nickel disilicide (NiSi$_2$) (No. 225), Si-vacancy-assisted migration of Si-site As, fluorite-type | r²SCAN | 3D migration barrier 1.46 eV | highest saddle-point energy for solute jumps 1.26 eV
Ag2MgSnS4 (P-42m), Sb on Sn's site, in the growth that favours it most | r2SCAN with HSE06 band edges | E$_f$(q = +1, E$_F$ = E$_{VBM}$) -0.08 eV | E$_f$(q = 0, E$_F$ = E$_{VBM}$) 0.84 eV | E$_f$(q = -1, E$_F$ = E$_{VBM}$) 2.17 eV
Ba3Sc4O9 (R-3), (02-27) surface, ending in Ba (out of Ba3Sc4O7) over O, Ba2Sc4O7 (out of Ba3Sc4O7) and O, from the bulk band edges | HSE06 | IP 4.4 eV
Zr$_8$N$_5$ (No. 115), (100) surface, Zr$_4$N$_2$ termination above Zr$_4$N$_3$ | r²SCAN | E$_{vac}$ − E$_F$ 3.2 eV
NaVO$_2$F$_2$ (No. 4), F vacancy, Wyckoff position 2a (0.36, 0.5, 0.24) | DD-RSH-CAM (remark: further charges may be stable) | E(0/1+) - E$_{VBM}$ 2.95 eV | donor ionization energy (0/1+) 3.28 eV
bixbyite diindium trioxide (No. 206), C substitutional on O next to an O vacancy | HSE06 (remark: C_O–v_O(+6) may not be converged) | metastable E(6+/7+) - E$_{VBM}$ 0.73 eV | metastable E$_{CBM}$ - E(6+/7+) 1.87 eV | metastable E(5+/6+) - E$_{VBM}$ 1.65 eV | metastable E$_{CBM}$ - E(5+/6+) 0.96 eV
YbPd2Si2 (I4/mmm), (101) surface, ending in Yb over Pd and, on the other side, ending in Pd over Si | r²SCAN | mean surface energy γ 1.46 J/m2 | mean direction-averaged surface stress (tensile positive) 0.6 N/m
monoclinic hafnium(IV) oxide (No. 14), Ca substitutional on Hf next to a Sc substitutional on Hf | r²SCAN | binding energy (> 0 is attractive) for (Ca$_{\mathrm{Hf}}$–Sc$_{\mathrm{Hf}}$)[3-] from Ca$_{\mathrm{Hf}}$[2-] + Sc$_{\mathrm{Hf}}$[1-] -0.34 eV
ordered Mg$_{0.5}$Zn$_{0.5}$Se (No. 31), (122) surface, MgZnSe$_2$ termination above MgZnSe$_2$ | r2SCAN+rVV10 | mean surface energy γ 0.59 J/m2 | mean direction-averaged surface stress (tensile positive) 0.2 N/m
NiPd3Si4 (P21/m), neutral Pd vacancy, site 2e at 0.01 0.25 0.66, Pd-rich | r²SCAN | ΔE$_f$ 1.9 eV
Si$_2$(CN$_2$)N$_2$ (No. 41), Cr substitutional on C, reservoirs: phases into which the host would decompose | r2SCAN with HSE06 band edges | E$_f$(q = +2, E$_F$ = E$_{VBM}$) 1.47 eV | E$_f$(q = +1, E$_F$ = E$_{VBM}$) 2.04 eV | E$_f$(q = 0, E$_F$ = E$_{VBM}$) 4.03 eV | E$_f$(q = -1, E$_F$ = E$_{VBM}$) 7.70 eV | E$_f$(q = -2, E$_F$ = E$_{VBM}$) 11.90 eV | E$_f$(q = -3, E$_F$ = E$_{VBM}$) 17.08 eV
Tm$_3$B$_5$O$_{12}$ (No. 53), Zr substitutional on Tm, 4e site at (0.13, 0, 0), most favorable growth conditions for the defect | r2SCAN with HSE06 band edges | defect formation energy at mid-gap -0.16 eV
SrLaMgTaO$_6$ (No. 7), Ti substitutional on Ta | HSE06 | E(1-/1+) - E$_{VBM}$ 1.12 eV | E$_{CBM}$ - E(1-/1+) 4.68 eV | E(2-/1-) - E$_{VBM}$ 4.92 eV | E$_{CBM}$ - E(2-/1-) 0.88 eV
CuGa2AsS2 (I-4m2), interstitial H, in the growth that favours it most | r2SCAN with HSE06 band edges | defect formation energy at mid-gap 1.63 eV
SrZnF$_4$ (No. 88), H interstitial | HSE06 | E(1-/1+) - E$_{VBM}$ 5.49 eV | E$_{CBM}$ - E(1-/1+) 2.11 eV
LuTe3 (Cmcm) | r2SCAN+rVV10 | interlayer spacing in the crystal 12.68 angstrom | distance of closest approach between atoms of different layers 4.29 angstrom
aluminium nitride (AlN), Ga$_{\mathrm{i}}$ diffusion, wurtzite, singly positive | HSE06 (remark: this method missed its lab check) | activation energy for migration in the (0 0 1) plane 0.33 eV
antifluorite dipotassium hexachloroplatinate (No. 225), Pt self-interstitial | HSE06 | E(2+/4+) - E$_{VBM}$ 0.27 eV | E$_{CBM}$ - E(2+/4+) 2.80 eV | E(1+/2+) - E$_{VBM}$ 1.77 eV | E$_{CBM}$ - E(1+/2+) 1.29 eV | E(0/1+) - E$_{VBM}$ 2.50 eV | donor ionization energy (0/1+) 0.57 eV
Ba$_2$Mg$_3$F$_{10}$ (No. 12), F vacancy, 4i site, fractional coordinates 0.26, 0, 0.72, growth regime where this defect forms most readily | r2SCAN with HSE06 band edges | E$_f$(q = +1, E$_F$ = E$_{VBM}$) -6.18 eV | E$_f$(q = 0, E$_F$ = E$_{VBM}$) 1.11 eV | E$_f$(q = -1, E$_F$ = E$_{VBM}$) 9.48 eV
SbSiTe3 (R-3, No. 148), (0001) facet, terminated by 3 Te over Si, from the bulk band edges | HSE06 | IP 4.8 eV
Ga2SnTe (I-42d), (110) surface, ending in Ga2SnTe over Ga2SnTe | r2SCAN+rVV10 | displacement of surface tin atoms away from the middle of the slab 0.53 angstrom | displacement of surface tellurium atoms away from the middle of the slab 0.05 angstrom
carborundum (SiC) (No. 156), P substitutional on Si, 1b site (1/3, 2/3, 0.6) | r2SCAN with HSE06 band edges | donor ionization energy (0/1+) 0.05 eV [experiment: SiC (6H, P63mc): defect level below the conduction band 110 meV (for P, donor, cubic sites, electrical measurements)]
TbIr2Si2 (I4/mmm, No. 139), (101) facet, terminated by half a layer of Tb over Ir | r²SCAN | E$_{vac}$ − E$_F$ 3.2 eV
θ-Al2O3 (C2/m), Ga on Al's site next to a vacancy of O | HSE06 (remark: Ga_Al–v_O(+2) has rearranged away from the named sites) | net spin moment at charge +2 0 Bohr magnetons
AuNb$_2$S$_6$ (No. 12) | r2SCAN+rVV10 | formation energy from the elements -0.8 eV per atom
Be$_2$Ge$_2$As$_3$P (No. 5), (110) surface, a half-occupied layer of As termination above Be and, on the other side, a half-occupied layer of As termination above Be, As and Ge | r²SCAN | mean surface energy γ 1.11 J/m2 | unoccupied surface-state position below the conduction band edge 0.68 eV | mean direction-averaged surface stress (tensile positive) 2.6 N/m
Ba$_5$BiPo$_4$O$_{15}$ (No. 12) | r²SCAN | total DOS at the Fermi energy calculated with SOC 0.08 per eV per atom
La$_3$WO$_7$ (No. 11), (001) surface, a half-occupied layer of O termination above O, from the bulk band edges | HSE06 | IP 3.6 eV
YRu3Si2 (P6/mmm), (0001) surface, ending in YSi2 over 3 Ru | r²SCAN | E$_{vac}$ − E$_F$ 4.1 eV
SrSi$_7$N$_{10}$ (No. 7), Si self-interstitial | HSE06 | E(3+/4+) - E$_{VBM}$ 0.43 eV | E$_{CBM}$ - E(3+/4+) 4.89 eV | E(2+/3+) - E$_{VBM}$ 0.89 eV | E$_{CBM}$ - E(2+/3+) 4.43 eV | E(1+/2+) - E$_{VBM}$ 2.86 eV | E$_{CBM}$ - E(1+/2+) 2.46 eV
Ba$_2$ZnS$_3$ (No. 62) | r2SCAN+rVV10 | formation energy from the elements -2.0 eV per atom
Ca$_3$Ti$_2$O$_7$ (No. 36), Ca vacancy, 8b site (0.19, 0.24, 0.08) | r2SCAN with HSE06 band edges | E(2+/3+) - E$_{VBM}$ 0.91 eV | E$_{CBM}$ - E(2+/3+) 3.15 eV | E(1+/2+) - E$_{VBM}$ 1.13 eV | E$_{CBM}$ - E(1+/2+) 2.93 eV